amorphous InGaZnO4, Zn atom (bonded to 4 O; to 5 O without the defect; 2.16 Å from the defect) at an O vacancy (charge 0; the missing O was bonded to 1 In, 2 Ga and 1 Zn; nearest metals Ga at 1.5 Å, Ga at 1.7 Å, Zn at 2.2 Å, In at 2.4 Å and Ga at 3.5 Å) by r2SCAN meta-GGA (remark: not checked against measurements; a learned potential made the glass; with the core hole its sign may differ) => Zn 1s binding energy shift in the initial-state approximation, relative to the Zn mean in the pristine film 0.29 eV, ΔEB(Zn 1s, initial state) with respect to the same site in the defect-free cell 0.56 eV
HfO2 in Pca21, Y on Hf's site by DD-RSH-CAM (remark: a further charge may be stable; this method missed its lab check) => maximum stable charge state 1 e, lowest stable charge state q -1 e
diffusion of N along the (112̄1)[11̄00] symmetric tilt GB in hcp Ru by GGA-PBEsol (remark: the same calculation in r2SCAN missed its lab check) => relative energy of substitutional N, referenced to the most stable N state there 0.98 eV, energy difference between interstitial N and the most stable state of N there 0.00 eV
alpha-quartz SiO2 in P3221, Al on Si's site next to Al on Si's site, charge -1, spin 1/2, about C1 symmetry, nucleus: Al with 4 O at 1.70 to 1.81 Å, part of the defect, 1.81 Å from the atom with the most spin by HSE06 hybrid DFT (remark: the isotropic part lacks core polarization) => isotropic ²⁷Al HFCC -26.4 MHz, ²⁷Al anisotropic hyperfine constant b (A∥ = a + 2b) 1.28 MHz
adsorbate-free Mo(110) surface, ordered monolayer of the phosphonic acid C18H39O3P (R-PO(OH)2 → RPO3* + H2, R = octadecyl), coverage 4.77 molecules nm⁻², 1 per surface cell by rev-vdW-DF2 (remark: this kind of calculation missed its lab check) => monolayer thickness (top atom of the uncoated surface to top atom of the molecules, excluding H) 22.1 Å
Si–N bond-breaking reaction between HF and Si(NH₂)₂-NH in the Si3N4 model ring Si(NH₂)₂NH(SiH₂NH)₂ under aqueous conditions, 3 extra explicit H2O, [etchant] = 1 M, associative pathway by r2SCAN-D4/SMD//B3LYP-D4 (remark: this method missed its lab check; the change with temperature is unreliable; probably overstates the barrier, as another protonated group would leave first; ωB97M-V's Si-N barriers are far below those from measured etch rates) => log₁₀(k_TST/s⁻¹) per bond (80 °C, [etchant] = 1 M) 7.4
gaseous Mn(CO)2, name: dicarbonylmanganese by B2GP-PLYP-D3(BJ)//ωB97X-D3(BJ) (remark: not checked against measurements; spin-contaminated; a ground state's spin is unsure) => adiabatic EA 0.27 eV